Within one-shot HSE06 on r2SCAN+rVV10 orbitals and geometries, a freestanding (101)-oriented HfO2 thin film 8 cation layers thick, cut from the ferroelectric orthorhombic Pca2_1 phase (polarization axis c, -1.5% applied biaxial strain, 1 OH⁻ bound to the positively poled surface and as many H⁺ to the negatively poled one per 35 Å² cell) (remark: not checked against measurements; the bare film is only metastable) is found to have a ΔE_rxn per pair of charges added to the faces (clean-slab reference, H2O consumed, exothermic if negative) of -3.424 eV. non-polar orthorhombic (Pbcn) HfO2 with Ca on 3.12% of the cation sites and Ta on 6.25% of the cation sites (stress-free, one quasi-random Hf29Ta2CaO64 cell) was studied in HSE06 on r2SCAN+rVV10 geometries (remark: not checked against measurements), where its theoretical electronic band gap (counting any defect levels) equals 5.87 eV. Within r2SCAN+rVV10 on r2SCAN geometries, one impact of a neutral 75 eV Ar atom on bare Mo(110) surface (normally incident, offset 0.1 Å from the centre of the widest interatomic gap at the top, straight-line path 1.56 Å from an outermost Mo and 1.72 Å from a second outermost Mo, T_s = 0 K) (remark: not checked against measurements; an atom ended towards the impact's periodic image; a longer run might end differently; not converged with the k-mesh; one trajectory, not a mean) is found to have a post-impact energy of the relaxed slab and all species leaving it, kinetic energy excluded, with respect to the original slab and the isolated projectile of 3.06 eV. BP (F-43m) with Se on 1.56% of the P sites (6.7×10²⁰ cm⁻³) (periodic array of neutral dopants, at the undoped r2SCAN lattice, no spin-orbit coupling) was studied in LAK on r2SCAN geometries (remark: not checked against measurements), where its free-electron count per dopant equals 1. The complex formed by carbon incorporated on the oxygen sublattice and carbon incorporated on the oxygen sublattice in ZrHfO4 (Pc) (polar orthorhombic phase, Hf and Zr in alternate (001) planes, charge +4, at a 4-fold site of O, C1 symmetry, atom: the other of the defect's two C, with 1 C, 2 O, 2 Zr and 2 Hf as neighbours) was studied in DFT-r2SCAN (remark: the structure may be metastable in r2SCAN), where its Einstein frequency along the stiffest axis (all other atoms fixed) equals 1210 cm^-1, its second-highest vibrational wavenumber from the single-atom partial Hessian (all other atoms frozen) equals 953 cm^-1 and its lowest vibrational wavenumber from the single-atom partial Hessian (all other atoms frozen) equals 652 cm^-1. Within r2SCAN on r2SCAN+rVV10 geometries, a C atom (in C6H16HfN2O; bonded to 3 H and C; one of 2 alike) of the adsorbed product of the step O-Hf(NEtMe)3* + O → O-HfO(NEtMe)2* + NEtMe (earlier: Hf(NEtMe)4 binds at O-H and loses NEtMe as HNEtMe) on α-cristobalite SiO2(101) surface with 4.9 single silanol groups per nm² (adsorbed at a surface density of 0.61 × 10¹⁴ per cm²) (remark: the product may have lower forms) is found to have a net Bader charge of the carbon atom in the ground state of 0.03 e, a C Bader charge (core-hole state, incl. hole charge) of -1.09 e and an extra electrons in the adsorbate's Bader volumes with the core hole relative to the ground state (overestimate of charge transfer) of 0.08. TaLiO3 (R3c) (LiNbO3 prototype, isotropic in-plane tensile strain in (11-20), out-of-plane dimension relaxed) was studied in DFT-r2SCAN, where its lowest phonon frequency at 4% biaxial strain (small-supercell wavevectors, translational modes excluded, negative if imaginary) equals 3.20 THz and its lowest phonon frequency at 6% biaxial strain (small-supercell wavevectors, translational modes excluded, negative if imaginary) equals 2.71 THz. gaseous SnMe4 (name: tetramethyltin) was studied in binary-encounter-Bethe (BEB) theory on Hartree-Fock orbitals with an ωB97M-V threshold (remark: this method missed its lab check), where its maximum total electron-impact ionization cross section equals 16.5 Å². a shorted capacitor of polar (Pca21) ZrO2 (001) between W(110) electrodes (8 cation planes thick, bcc W strained to fit the film, abrupt single-domain model, polarization counted from cubic fluorite, with 1/2 H added for each outermost cation at its top interface, polarized away from the top interface) was studied in TASK on r2SCAN+rVV10 geometries (remark: not checked against measurements), where its out-of-plane E-field in the film (negative if depolarizing) equals 2.2 MV/cm. The reaction Nb-O + H2 → Nb-H + H-O of one molecule with one Nb-O bond in a-Nb2O5 (in the transition state of attack at Nb bonded to 6 O, leaving O bonded to 2 Nb at 55° and 167° to the reacting bond, a single 3.99 Å bond selected for low TS energy) was studied in r2SCAN+rVV10 (remark: a learned potential made the glass; other bonds change too; reducing the cations instead may be far more favourable; the attacked bond doesn't fully break), where its imaginary frequency ω_i of the unstable mode in an otherwise rigid glass equals 860 cm^-1, its Nb(attacked)–O(leaving) distance equals 3.59 angstrom, its Nb(attacked)–H(attacking, from the molecule) distance equals 1.94 angstrom, its H···H distance (attacking atom of the molecule to transferred atom) equals 0.99 angstrom and its distance between the leaving O and the transferred H equals 1.25 angstrom. Within ωB97X-D3(BJ), RhH(CO)3 + CH3OH → RhH2(CH3O)(CO)3 (gas phase, oxidative addition) is found to have an oxygen–hydrogen distance across the broken bond in the product of 2.55 angstrom, a Mayer bond index for the cleaved O-H bond in the product of 0.00, a new Rh–O bond length in the product of 2.01 angstrom, a Mayer bond index for the Rh-O bond formed in the product of 0.69, a new Rh–H bond length in the product of 1.56 angstrom and a Mayer bond index for the Rh-H bond formed in the product of 0.87. Within DFT-r2SCAN, ZrN (Fm-3m) (stretched along [111] with all other stress components relaxed to a constant 8 GPa hydrostatic pressure, stress and strain in excess of their hydrostatic values) (remark: past the first instability in r2SCAN) is found to have a volume strain ε_V in tension at ε = 22.5% of 12.0 %, a volume strain ε_V in tension at ε = 25% of 13.8 %, a volume strain ε_V in tension at ε = 27.5% of 15.7 %, a volume strain ε_V in tension at ε = 30% of 17.6 %, a volume strain ε_V in tension at ε = 32.5% of 19.6 % and a volume strain ε_V in tension at ε = 35% of 21.7 %. Within r2SCAN with a full core hole, an O atom (neighbours Zn at 1.86 Å (which has 4 O), Zn at 2.00 Å (4 O), Zn at 2.02 Å (5 O), In at 2.09 Å (5 O)) in amorphous In-Zn oxide (In:Zn = 1:1) (defect-free, quenched sample 6, 1 eV broadening, energy scale calibrated to ZnO's measured peak) (remark: such values missed their lab check; a learned potential made the glass) is found to have a leading-edge position of the O K-edge XAS at σ_abs = 0.25 Mb of 531.56 eV, a center of gravity of the O K-edge absorption from 528 to 548 eV of 538.84 eV, a position of the 1st of 2 absorption peaks at the O K edge of 535.6 eV and a position of the 2nd of 2 oxygen K-edge absorption peaks of 540.0 eV. An O atom (neighbours Zn at 1.97 Å (which has 4 O), Ga at 1.99 Å (4 O), Zn at 2.02 Å (4 O), Zn at 2.03 Å (4 O); 3.78 Å from the defect) at an O vacancy with one H 4.0 Å away (charge -1; as H on metal; the missing O was bonded to 1 Ga and 2 Zn; the metals nearest to the vacant site are Zn at 1.4 Å, Zn at 1.7 Å, Ga at 2.1 Å, Ga at 3.1 Å and Zn at 3.2 Å) in gallium zinc oxide (amorphous, 1 Ga per 2 Zn) was studied in HSE06 on r2SCAN geometries (remark: such values missed their lab check; a learned potential made the glass; metals trap two of the electrons, and in HSE06 such forms are almost never as stable as charge +1), where its ¹⁷O quadrupolar coupling constant C_Q equals 2.06 MHz and its EFG asymmetry parameter η equals 0.70. Within harmonic transition-state theory on optB88-vdW//rev-vdW-DF2, the reaction AlH3(N(CH3)3)* → AlH3* + N(CH3)3* on Al-terminated Al3Ta(110) precovered with 5.7 I per nm² (1.4 nm² cell) (remark: the same calculation in rev-vdW-DF2 missed its lab check on clean surfaces' barriers; the layer rearranges into a higher form than its reference, and a lower one may exist; an adsorbed state may be short-lived; the surface itself rearranges; only an estimate, as no saddle converged; may be too fast, as any rise to the separated fragments isn't counted) is found to have a 200 °C forward rate constant, log10(k/s⁻¹) of 1.2, a 300 °C forward rate constant, log10(k/s⁻¹) of 3.4 and a 400 °C forward rate constant, log10(k/s⁻¹) of 5.0. Gold incorporated on the yttrium sublattice in YAG (Al5Y3O12) was studied in DD-RSH-CAM (remark: spin-orbit coupling matters here, and is left out; less sure for a partly filled d or f shell; the carriers may be the host's own; a charge may not be stable; the host's gap may be too wide), where its (+2/+1) defect level above the top of the valence band equals 1.74 eV and its (+2/+1) defect level below the bottom of the conduction band equals 6.34 eV. Within r2SCAN+rVV10, Sn single atom on defective free-standing 1H-WSe2 monolayer with a four-atom vacancy (1 W + 3 neighbouring Se) cut from the upper side (remark: not checked against measurements; assumes that the spin changes freely; leaving the opening costs more) is found to have an activation energy for penetration of the sheet from its lowest-energy site of 0.63 eV. An O atom (bonded to 3 In; 3.85 Å from the defect) at interstitial H (charge +1; as a hydroxyl; nearest metals In at 2.6 Å, In at 2.7 Å, In at 2.7 Å, In at 2.9 Å and In at 2.9 Å) in amorphous In2O3 was studied in LAK on r2SCAN geometries (remark: such values missed their lab check; a learned potential made the glass), where its ¹⁷O quadrupolar coupling constant C_Q equals 4.26 MHz. Within r2SCAN with a full core hole, an O atom (neighbours Ga at 1.95 Å (which has 5 O), Zn at 2.09 Å (5 O), In at 2.11 Å (5 O), In at 2.15 Å (6 O)) in amorphous In-Ga-Zn oxide (In:Ga:Zn = 2:2:1) (defect-free, quenched sample 6, 1 eV broadening, energy scale calibrated to ZnO's measured peak) (remark: not checked against measurements; a learned potential made the glass) is found to have a X-ray absorption cross-section σ at O K-edge peak 1 of 2 of 1.08 Mb and an O K-edge absorption cross section at the 2nd of 2 peaks of 0.96 Mb. An O atom (bonded to 2 In and 1 Ga; 2.61 Å from the defect) at an O vacancy with one H 4.3 Å away (charge +1; as H on metal; the missing O was bonded to 1 In and 2 Ga; the metals nearest to the vacant site are Ga at 1.9 Å, In at 2.0 Å, Ga at 2.3 Å, In at 2.9 Å and Ga at 3.5 Å) in indium gallium oxide (amorphous, 1 In per 2 Ga) was studied in LAK on r2SCAN geometries (remark: such values missed their lab check; a learned potential made the glass), where its ¹⁷O quadrupolar coupling constant C_Q equals 3.97 MHz. Within r2SCAN+rVV10, a gain peak (mostly the symmetric N-H stretch of NH2 bonded to Ge) in the infrared difference spectrum (after less before, reacting groups only, field normal to the surface, 20 cm-1 line width) of the step NH3(g) → NH2* + H* (at neighbouring atoms of two dimers in one row (bare Ge and bare Ge)) on clean Si(001)-2×1 (2.4 nm² cell) (remark: the product may have lower forms) is found to have a harmonic vibrational frequency of 3452 cm^-1. Nb in place of one Si atom 4.5 Å below the Mo/Si-terminated tetragonal MoSi2(110) surface was studied in rev-vdW-DF2, where its Δz of Nb from the topmost clean-surface atoms (positive outward) equals -4.41 angstrom, its off-site relaxation distance of niobium equals 0.14 angstrom, its shortest d(Nb–Mo) equals 2.61 angstrom, its shortest d(Nb–Si) equals 2.65 angstrom, its Bader charge of the niobium atom equals 0.87 e and its maximal displacement magnitude among host atoms equals 0.15 angstrom. Within DFT-r2SCAN, polar orthorhombic ZrO2 (S.G. 29, Pca21), 1.56% O site vacancies, uncompensated (biaxially strained (+2%) (111) film, Zr32O63 cell, single-domain polarization reversal passing through the tetragonal phase) (remark: not checked against measurements) is found to have an energy barrier for polarization reversal of 28.6 meV per formula unit, an energy of the switched state relative to the initial state, with the dopant sites unchanged of 2.4 meV per formula unit and a spontaneous polarization P_s (half the switched charge along c) of 46.0 μC cm⁻². Mo((CH3)3CN)2(NH3)* ⟶ Mo((CH3)3CN)2* + NH3* at the Mo/N-terminated β-phase Mo2N(001) surface was studied in r2SCAN+rVV10//rev-vdW-DF2 (remark: this method puts whole depositions too far uphill; the program warned about an electronic state), where its energy change of the surface reaction, each species adsorbed on its own equals -0.81 eV. Within PW6B95-D3(BJ)//ωB97X-D3(BJ), the exchange reaction Al(CH3)2Cl(g) + BCl3(g) → Al(CH3)Cl2(g) + BCl2CH3(g) (remark: not checked against measurements) is found to have an enthalpy of activation at 298 K (singlet pathway, from separated reactants) of 7.1 kJ mol⁻¹. Within rev-vdW-DF2 on r2SCAN+rVV10 geometries, the reaction P=O + HCl → P(Cl)-OH of one molecule with one P=O bond in Si28B6P4O75 model of BPSG with three B and two P for every 14 Si (typical-bond average, N = 2) (remark: barely checked against measurements; the glass is a bond-switching model; probably about 0.2 eV too low, to judge by coupled cluster on molecules; many such bonds gave no path; the molecule may have easier ways to react; at some sites it includes a lasting rearrangement of the glass) is found to have a transition-state energy relative to the gas-phase molecule and pristine glass of 0.90 eV. Within DD-r2SCAN + one-dimensional multiphonon theory with HSE06 coupling, the complex formed by aluminum incorporated on the gallium sublattice and lithium incorporated on the gallium sublattice in GaN (overall spin moment 3 μB when the defect charge is +1, 2 μB when it is 0) (remark: the same atoms are lower as another defect; the spin is unsure; the carrier changes its orbital on the way; from an extrapolated curve; such values missed their lab check badly, and real capture can be far faster) is found to have a direct nonradiative multiphonon hole capture cross section at T = 300 K, initial charge state 0 of 6.8e-15 cm². Within DFT-HSE06, the complex formed by scandium incorporated on the aluminum sublattice and a nitrogen-site vacancy in AlN (charge -2, spin 1/2, about C1 symmetry, nucleus: Al with 3 N at 1.95 to 1.98 Å, 2.77 Å from the atom with the most spin) (remark: the isotropic part lacks core polarization) is found to have an isotropic hyperfine parameter a for ²⁷Al of 331 MHz and a b(²⁷Al) = (A_∥ − A_iso)/2 of 18.3 MHz. one H2 molecule on suspended, defect-free monolayer WS2 in the 1H phase was studied in rev-vdW-DF2 on r2SCAN+rVV10 geometries (remark: r2SCAN+rVV10 missed its lab check on the few such cases measured), where its physisorption energy E_phys (negative if exothermic) equals -0.053 eV. Within DFT-r2SCAN, Si3Ge (P-4m2) with N on 3.12% of the Ge sites (3.8×10²⁰ cm⁻³) (ordered alloy, periodic array of neutral dopants, at the undoped r2SCAN lattice, site symmetry m, no spin-orbit coupling) (remark: not checked against measurements; another form is close in energy, and other methods may prefer it) is found to have a theoretical E_LUMO − E_HOMO of the doped cell over the sampled k-points of 0.278 eV. Within DD-PBE0 on HSE06 geometries, Fe on Ga's site next to In on Ga's site in beta-Ga2O3 (C2/m) (charge 0, spin 5/2, on the Ga site with 6 O at a mean 2.00 Å and the Ga site with 6 O at a mean 2.00 Å, about C1 symmetry, nucleus: Fe with 6 O at 1.94 to 2.12 Å, part of the defect and with the most spin) (remark: transition-metal guests' couplings missed their lab check; the orbital term is left out, and may be large) is found to have an isotropic hyperfine constant a of iron-57 of -21.3 MHz and an iron-57 axial hyperfine constant (A∥ − A_iso)/2 of 0.07 MHz. Within rev-vdW-DF2, Ir(hfac)(CO)2 adsorbed on Ir(111) precovered with 1.2 hfac per nm² (1.61 nm² cell, hfac: hexafluoroacetylacetonate) (remark: this method missed its lab check on clean surfaces) is found to have an adsorption energy (negative values indicate binding) of -2.84 eV and a ΔΔE_ads vs. clean surface (positive = weaker binding) of 0.00 eV.